Simulation summary

compound  space group  system  method  remark  maximum zone-center phonon frequency (no LO-TO splitting) [cm-1]
Mg<sub>2</sub>Zr<sub>2</sub>CoPdIn<sub>2</sub>  P-4m2  -  SevenNet-l3i5 (machine-learned potential)  doubtful: it relaxed to a cell whose proportions differ from the given one's by over 8%; without LO-TO splitting  246
AgAlZrSe<sub>4</sub>  I-4  -  PET-OMAD-S (machine-learned potential)  without LO-TO splitting  344
Sr2TaO4  I4/mmm  -  MACE-MPA-0 (machine-learned potential)  without LO-TO splitting  571
SrPdO<sub>3</sub>  P6<sub>3</sub>/mmc  -  BEEF-vdW  without LO-TO splitting  581
NbWGe  P4/nmm  -  PET-OMat-S (machine-learned potential)  without LO-TO splitting  243
BaPbTa<sub>2</sub>O<sub>6</sub>  P4/mmm  -  MACE-MPA-0 (machine-learned potential)  without LO-TO splitting  497
BaPdCuGa  R3m  -  DFT-HSE06  without LO-TO splitting  193
Al<sub>7</sub>NSb<sub>6</sub>  I-4m2  -  DFT-PBEsol  without LO-TO splitting  367
Li2Ta2Se3S  P3m1  -  PET-OMat-S (machine-learned potential)  without LO-TO splitting  352
Zn<sub>3</sub>Se<sub>2</sub>Te  P3m1  -  SevenNet-0 (machine-learned potential)  without LO-TO splitting  203
IrC6N6H3  P-31m  -  PET-OMat-S (machine-learned potential)  without LO-TO splitting  2308
KVSe<sub>2</sub>  P6<sub>3</sub>/mmc  -  MACE-MPA-0 (machine-learned potential)  without LO-TO splitting  258
NbW2Ge2Si4  Fmm2  -  PET-OMat-S (machine-learned potential)  without LO-TO splitting  375
C15 yttrium dialuminide  -  -  MACE-MPA-0 (machine-learned potential)  without LO-TO splitting  317
CrPt<sub>7</sub>  I4/mmm  -  MACE-MPA-0 (machine-learned potential)  without LO-TO splitting  200
Pd<sub>6</sub>AuAl<sub>2</sub>  Fmmm  -  MACE-MPA-0 (machine-learned potential)  without LO-TO splitting  238
hafnium germanate  Cmmm  -  SevenNet-0 (machine-learned potential)  without LO-TO splitting  767
MoFe<sub>2</sub>Pt<sub>3</sub>  P4/mmm  -  EAM (force field)  without LO-TO splitting  225
UNi5Si3  P4/mmm  -  PET-OMat-S (machine-learned potential)  without LO-TO splitting  424
NbIrCu<sub>4</sub>  F-43m  -  DFT (LDA)  without LO-TO splitting  426
HfSnSe<sub>2</sub>Te<sub>2</sub>  Cm  -  rVV10  without LO-TO splitting  191
Pt2Al3  P-3m1  -  DFT-PBEsol  without LO-TO splitting  357
C<sub>26</sub>H<sub>26</sub>S<sub>2</sub>  P-1  at 1 GPa  rVV10  without LO-TO splitting  3133
Cr4Mo3  C2/m  -  PET-OMat-S (machine-learned potential)  without LO-TO splitting  288
Cd<sub>3</sub>Zn<sub>3</sub>S<sub>2</sub>Te<sub>4</sub>  Pm  -  Stillinger-Weber (force field)  without LO-TO splitting  402
C9H7N3OSe  P-1  -  rVV10  without LO-TO splitting  3222
lithium nitride  P6/mmm  -2% biaxial strain in the (0001) plane  AM05  without LO-TO splitting  663
MnFe<sub>2</sub>In<sub>3</sub>  P4/mmm  -  PET-OMat-S (machine-learned potential)  not the ground state; without LO-TO splitting  207
C6H4BCl3N2Se  C2/m  at 3 GPa  PET-OMAD-S+D3(BJ) (machine-learned potential)  without LO-TO splitting  3187
LaGa<sub>2</sub>  P6/mmm  -3.6% biaxial strain in the (11-20) plane  DFT-r2SCAN  without LO-TO splitting  268
CaMg<sub>2</sub>Ge<sub>2</sub>  I4/mmm  -  PET-OMat-S (machine-learned potential)  without LO-TO splitting  278
SrAg4Sn  F-43m  -  DFT-PBEsol  without LO-TO splitting  215